Computed values

We ran GFN1-xTB (tight binding) on InB$_{5}$P$_{3}$As$_{3}$ in Cm, monoclinic (remark: doubtful: it relaxed to a cell whose proportions differ from the given one's by over 8%) and found that its mean density of states in a window of roughly ±0.4 eV centred on E$_{F}$ is 0.219 states/eV per atom.
We ran optB86b-vdW on Cr$_{2}$Au$_{5}$Si in Pbam, orthorhombic (remark: not the ground state; doubtful: it includes the strain energy of another functional's geometry) and found that its E$_{f}$ is 0.12 eV/atom.
When SrCaS2O8 in R-3 (+1.6% uniaxial strain along [0001]) is calculated with PET-OMat-S+D3(BJ) (machine-learned potential), the cell volume per atom is 13.0 Å³ per atom.
We ran DFT-PBEsol on TiCu$_{5}$ in F$\bar{4}$3m, cubic (+0.5% strain applied along the [110] axis) and found that its mean density of states in a window of roughly ±0.2 eV centred on E$_{F}$ is 0.705 states/eV per atom, its strain energy is 0.183 meV atom⁻¹ and its tension-positive uniaxial stress is 0.944 GPa.
We ran BEEF-vdW on CaHgAl4Ge2 in R-3m and found that its mean density of states in a window of roughly ±0.2 eV centred on E$_{F}$ is 0.211 states/eV per atom.
When Pt$_{2}$CoAl$_{3}$ in P4/mmm, tetragonal is calculated with PET-OMat-S (machine-learned potential), the shear modulus (VRH average) is 47.52 GPa, the modulus of elasticity (Hill average) is 131.0 GPa, the elastic modulus C$_{11}$ is 206.0 GPa, the elastic modulus C$_{12}$ is 160.2 GPa, the elastic modulus C$_{13}$ is 167.3 GPa and the elastic modulus C$_{33}$ is 217.2 GPa.
When Ta$_{4}$Co$_{3}$Ir$_{3}$Al$_{6}$ in C2, monoclinic is calculated with PET-OMat-S (machine-learned potential), the lowest optical phonon frequency at Γ (imaginary shown as negative) is 53.13 cm-1.
We ran DFT (r2SCAN) on Cs2PbF2I4 in I4/mmm (remark: doubtful: two programs disagree under PBEsol) and found that its calculated E$_{gap}$ is 0.55 eV.